With PBEsol+SOC, we obtain for V3Se2S2 (space group Cm) an electronic density of states near the Fermi level (within about 0.4 eV) of 0.588 states/eV per atom, a largest local spin magnetic moment μ_spin of 1.754 μ_B and a largest magnitude of the atomic orbital moment μL of 0.021 μ_B.
With HSE03, we obtain for the (010) surface of LaAuS2 (space group C2/m) (11.5 Å film) (remark: doubtful: it includes the strain energy of another functional's geometry) a surface formation energy of 0.49 J/m2.
With DFT-LDA, we obtain for Sc₂FeAl₄Ge₂(0 0 1) (space group I4/mmm, tetragonal) (9.4 Å thick film) (remark: doubtful: it includes the strain energy of another functional's geometry) a surface formation energy of 0.98 J/m2.
Calculations on Pd₄Au₃In₂ (space group C2/m, monoclinic) with MACE-MPA-0 (machine-learned potential) yield a ΔHf of -0.36 eV/atom.
Calculations on RuPtNi₂(1 1 0) (space group P4/mmm, tetragonal) (9.3 Å thick film) with WC yield an electronic density of states near the Fermi level (within about 0.2 eV) of 1.310 states/eV per atom.
With PET-OMat-S (machine-learned potential), we obtain for the neutral aluminum vacancy in Sc₅AlN₆ (space group Pmmm, orthorhombic) (48-atom simulation cell, with respect to the elemental phases) a defect formation energy of 6.76 eV.
Calculations on B₂Al₃In₃Sb₄As₄ (space group C2, monoclinic) with r2SCAN meta-GGA yield an E_mix (ref. BAl₃Sb₂As₂ and BIn₃Sb₂As₂, both Cmm2) of 15.40 meV atom⁻¹.
Calculations on Sr2Pb4TeSe5 (space group C2) with HSE06 hybrid DFT yield a ΔHf of -1.12 eV/atom.
Calculations on the (100) surface of CoSi (space group Pnma) (7.9 Å film) with rMS-RPBEl (remark: doubtful: it includes the strain energy of another functional's geometry) yield a surface formation energy of 2.78 J/m2.
Calculations on the neutral silicon vacancy (site 5 of 5) in Ge₈Si₅C₃ (space group Cm, monoclinic) (periodic cell with 48 atoms) with r²SCAN+rVV10 yield an electronic density of states near the Fermi level (within about 0.4 eV) of 0.192 states/eV per atom.
Calculations on the neutral magnesium vacancy (site 3 of 3) in Mg₅VO₆ (space group C2/m, monoclinic) (periodic cell with 36 atoms) with TASK yield a net spin magnetisation per cell of 7.001 μ_B and a largest local spin magnetic moment μ_spin of 2.295 μ_B.
Calculations on neutral nitrogen in an interstitial position in ZnGa₃Al₁₂ (space group P4/mmm, tetragonal) (32-atom simulation cell, with respect to the elemental phases) with HSE06 hybrid DFT (remark: doubtful: it includes the strain energy of another functional's geometry) yield a defect formation energy of -0.25 eV.
Calculations on WMo₂CrN₄(112̄0) (space group P6̄m2, hexagonal) (7.0 Å thick film) with HSE06 hybrid DFT yield a calculated electronic band gap of 0.00 eV.
With r²SCAN+SOC, we obtain for cadmium substituting for magnesium in Mg₂TaPd₉ (space group P4/mmm, tetragonal) (site fraction 1/8) (remark: doubtful: it includes the strain energy of another functional's geometry) a substitutional energy of 0.70 eV.
Calculations on Te substituting for P (3-fold site) in Sr3Ag2Zn2P4 (space group P-3m1) (1 in 12) with DFT (PBEsol) yield an electronic density of states near the Fermi level (within about 0.4 eV) of 0.234 states/eV per atom.
Calculations on PdAu₂(101̄1) (space group R3̄m, rhombohedral) (13.5 Å thick film) with AM05 yield a calculated electronic band gap of 0.00 eV.
Calculations on Rb₂TcCl₆ (rubidium hexachlorotechnetate(IV)) (space group Fm3̄m, cubic) with vdW-DF2 yield an electronic density of states near the Fermi level (within about 0.4 eV) of 0.880 states/eV per atom.
Calculations on a 2D form of Mo₂S₂SeTe (space group C2/m, monoclinic) (3-layer slab) with HSE06+D3 (remark: doubtful) yield an ionization potential of 5.01 eV.
Calculations on Al₂InGa₃As₂Sb₄ (space group C2, monoclinic) with HSE06 hybrid DFT (remark: doubtful: the cell and its end members may not have kept one structure) yield an E_mix (ref. In₃Ga₃As₂Sb₄ and Al₃Ga₃As₂Sb₄, both C222) of 7.031 meV atom⁻¹.
With r2SCAN meta-GGA, we obtain for chlorine substituting for selenium (site 3 of 3) in In₆GaTe₄Se₃ (space group Cm, monoclinic) (site fraction 1/9) (remark: doubtful: it includes the strain energy of another functional's geometry) a substitutional energy of -0.34 eV.
Calculations on silicon substituting for arsenic in a sheet of GeAsSe (site fraction 1/12) with r2SCAN meta-GGA yield a unit cell dimension a of 3.813 Å, a b-axis lattice constant of 6.971 Å, a z_max − z_min of the atomic positions of 3.497 Å, an average bond length at the dopant site (3 nearest neighbors) of 2.435 Å and a change in the in-plane area per atom of -0.410 %.
With rev-vdW-DF2, we obtain for As substituting for S (site 2 of 3) in Zr2S3Te (space group C2/m) (1 in 18) (remark: doubtful: it includes the strain energy of another functional's geometry) a substitutional energy of 2.18 eV.
With DFT (PBEsol), we obtain for NiGeO₃(0001) (space group R3̄, rhombohedral) (9.1 Å thick film) a total magnetic moment per atom of 0.40 μ_B/atom.
With HSEsol, we obtain for In₃NPSb (space group Cm, monoclinic) an electronic density of states near the Fermi level (within about 0.4 eV) of 0.130 states/eV per atom.